{"formula": "triclinic VAlO₃", "sg": "P1", "xc": "r2SCAN+U", "occupation n_3p per Al atom": 0.6, "normalized first moment of the occupied Al 3p projected density of states about the VBM [eV]": -6.36, "occupation n_3d per V atom": 3.2, "normalized first moment of the occupied V 3d projected density of states about the VBM [eV]": -2.83, "occupation n_2p per O atom": 5.1, "normalized first moment of the occupied O 2p projected density of states about the VBM [eV]": -5.09}
{"formula": "monoclinic ThP₂N₄", "sg": "C2", "xc": "r2SCAN meta-GGA", "occupation n_6d per Th atom": 1.7, "normalized first moment of the occupied Th 6d projected density of states about the VBM [eV]": -3.86, "occupation n_5f per Th atom": 0.6, "normalized first moment of the occupied Th 5f projected density of states about the VBM [eV]": -2.50, "occupation n_3p per P atom": 1.7, "normalized first moment of the occupied P 3p projected density of states about the VBM [eV]": -5.95}
{"formula": "Cu14AuAl", "sg": "Amm2", "xc": "r2SCAN meta-GGA", "occupation n_3d per Cu atom": 9.8, "occupied Cu 3d band center relative to the Fermi level [eV]": -3.03, "occupation n_5d per Au atom": 9.7, "occupied Au 5d band center relative to the Fermi level [eV]": -5.90, "occupation n_3p per Al atom": 2.8, "occupied Al 3p band center relative to the Fermi level [eV]": -4.37}
{"formula": "monoclinic TcAlSrO₅", "sg": "C2/c", "xc": "r2SCAN meta-GGA", "occupation n_3p per Al atom": 0.7, "normalized first moment of the occupied Al 3p projected density of states about the VBM [eV]": -4.44, "occupation n_4d per Tc atom": 4.5, "normalized first moment of the occupied Tc 4d projected density of states about the VBM [eV]": -4.53, "occupation n_2p per O atom": 5.1, "normalized first moment of the occupied O 2p projected density of states about the VBM [eV]": -3.73}
{"formula": "orthorhombic Al₃Pd₅La₂", "sg": "Ibam", "xc": "r2SCAN meta-GGA", "occupation n_5d per La atom": 2.0, "occupied La 5d band center relative to the Fermi level [eV]": -2.55, "occupation n_4f per La atom": 0.2, "occupied La 4f band center relative to the Fermi level [eV]": -2.07, "occupation n_4d per Pd atom": 9.3, "occupied Pd 4d band center relative to the Fermi level [eV]": -3.41}
{"formula": "monoclinic HfAcCsS₄", "sg": "P2₁/m", "xc": "r2SCAN+rVV10", "occupation n_5p per Cs atom": 6.0, "normalized first moment of the occupied Cs 5p projected density of states about the VBM [eV]": -7.16, "occupation n_6d per Ac atom": 1.7, "occupation n_5f per Ac atom": 0.5, "normalized first moment of the occupied Ac 5f projected density of states about the VBM [eV]": -2.70, "occupation n_5d per Hf atom": 2.7}
{"formula": "GaZrTe", "sg": "P4/nmm", "xc": "r2SCAN meta-GGA", "occupation n_5s per Te atom": 1.7, "occupied Te 5s band center relative to the Fermi level [eV]": -11.85, "occupation n_5p per Te atom": 4.3, "occupied Te 5p band center relative to the Fermi level [eV]": -3.56}
{"formula": "tetragonal Ba₁₀As₄O₃", "sg": "I4/mmm", "xc": "r2SCAN+rVV10", "occupation n_5p per Ba atom": 5.9, "occupied Ba 5p band center relative to the Fermi level [eV]": -14.69, "occupation n_4s per As atom": 1.8, "occupied As 4s band center relative to the Fermi level [eV]": -10.46, "occupation n_4p per As atom": 4.8, "occupied As 4p band center relative to the Fermi level [eV]": -2.50}
{"formula": "rhombohedral AlIn₂Au₄Ba", "sg": "R3̄m", "xc": "r2SCAN meta-GGA", "occupation n_5p per In atom": 2.3, "occupied In 5p band center relative to the Fermi level [eV]": -3.23, "occupation n_3p per Al atom": 2.3, "occupied Al 3p band center relative to the Fermi level [eV]": -4.56}
{"formula": "rhombohedral ZnAu₂NiSc₄", "sg": "R3̄m", "xc": "r2SCAN meta-GGA", "occupation n_3d per Zn atom": 9.9, "occupied Zn 3d band center relative to the Fermi level [eV]": -7.38}
{"formula": "orthorhombic Au₂Mg₂Sc", "sg": "Pmmn", "xc": "r2SCAN meta-GGA", "occupation n_3d per Sc atom": 2.0, "occupied Sc 3d band center relative to the Fermi level [eV]": -2.17, "occupation n_5d per Au atom": 9.7, "occupied Au 5d band center relative to the Fermi level [eV]": -5.17}
{"formula": "cubic CdCaRb₂Cl₆", "sg": "Fm3̄m", "xc": "r2SCAN+rVV10", "occupation n_4p per Rb atom": 6.0, "normalized first moment of the occupied Rb 4p projected density of states about the VBM [eV]": -8.69, "occupation n_4d per Cd atom": 10, "normalized first moment of the occupied Cd 4d projected density of states about the VBM [eV]": -6.29, "occupation n_3p per Cl atom": 5.8, "normalized first moment of the occupied Cl 3p projected density of states about the VBM [eV]": -1.03}